Calculated properties

GaPt8As(100) surface in P4/m / r2SCAN+rVV10 (remark: perhaps lowered by a distortion) / surface energy γ: 1.37 J m⁻²
Nb4O5 in I4/m, (001) surface / r2SCAN (remark: perhaps lowered by a distortion) / surface energy γ: 1.24 J m⁻²